| formula | symmetry | theory | result |
|---|---|---|---|
| zirconium disulphide | No. 186 | r2SCAN+rVV10 | exfoliation energy 16.8 meV/Å²; exfoliation energy per atom 66 meV per atom; single-layer ionisation potential 6.79 eV; monolayer electron affinity 5.27 eV |
| CaAtCl | No. 12 | r2SCAN+rVV10 | exfoliation energy 10.8 meV/Å²; exfoliation energy per atom 58 meV per atom; single-layer ionisation potential 6.42 eV |
| Pu2TeI2 | R-3m | r2SCAN+rVV10 | exfoliation energy 14.2 meV/Å²; exfoliation energy per atom 47 meV per atom; density of states D(E_F) of the free-standing layer 0.44 per eV per atom; work function of the layer 3.95 eV; net magnetic moment of the monolayer 11.94 μB per formula unit |
| NiCo₂Te₆ (nickel cobalt telluride) | No. 162 | r2SCAN+rVV10 | exfoliation energy 36.8 meV/Å²; exfoliation energy per atom 153 meV per atom; density of states D(E_F) of the free-standing layer 0.38 per eV per atom; work function of the layer 5.09 eV; geometric thickness of one layer (without vdW radii) 2.89 angstrom |
| BiTi₂Se₆ (bismuth titanium selenide) | No. 12 | r2SCAN+rVV10 | exfoliation energy 18.5 meV/Å²; exfoliation energy per atom 75 meV per atom; exfoliation energy from a more stable stacking 20.5 meV/Å²; density of states D(E_F) of the free-standing layer 0.27 per eV per atom; work function of the layer 6.00 eV |
| ZrSe₂S | No. 11 | r2SCAN+rVV10 | exfoliation energy 20.4 meV/Å²; exfoliation energy per atom 51 meV per atom; single-layer ionisation potential 5.55 eV; monolayer electron affinity 4.58 eV; geometric thickness of one layer (without vdW radii) 6.43 angstrom |
| manganese disulphide | No. 164 | r2SCAN+rVV10 | exfoliation energy 19.5 meV/Å²; exfoliation energy per atom 62 meV per atom; single-layer ionisation potential 5.93 eV; monolayer electron affinity 5.33 eV; geometric thickness of one layer (without vdW radii) 2.70 angstrom |
| SnGe₂I₆ | No. 12 | r2SCAN+rVV10 | exfoliation energy 12.5 meV/Å²; exfoliation energy per atom 67 meV per atom; exfoliation energy from a more stable stacking 13.0 meV/Å² |
| C₁₄H₁₀MnN₆Ni | No. 12 | r2SCAN+rVV10 | exfoliation energy 22.7 meV/Å²; exfoliation energy per atom 36 meV per atom; single-layer ionisation potential 3.61 eV; monolayer electron affinity 1.73 eV |
| Bi₂Sn₂Se₅ (bismuth tin selenide) | No. 164 | r2SCAN+rVV10 | exfoliation energy 18.8 meV/Å²; exfoliation energy per atom 32 meV per atom; single-layer ionisation potential 5.44 eV |
| AuAlS₂ (gold aluminum sulfide) | No. 49 | r2SCAN+rVV10 | exfoliation energy 17.7 meV/Å²; exfoliation energy per atom 86 meV per atom; exfoliation energy from a more stable stacking 20.7 meV/Å² |
| MnFeS2 | P-4m2 | r2SCAN+rVV10 | exfoliation energy 20.8 meV/Å²; exfoliation energy per atom 83 meV per atom; single-layer ionisation potential 5.06 eV; monolayer electron affinity 4.66 eV; net magnetic moment of the monolayer 1 μB per formula unit |
| Sn₃As₂Te₂S₄ | No. 166 | r2SCAN+rVV10 | exfoliation energy 20.3 meV/Å²; exfoliation energy per atom 26 meV per atom; single-layer ionisation potential 4.31 eV |
| InPS₄ | No. 12 | r2SCAN+rVV10 | exfoliation energy 15.9 meV/Å²; exfoliation energy per atom 60 meV per atom; single-layer ionisation potential 6.44 eV; monolayer electron affinity 4.50 eV |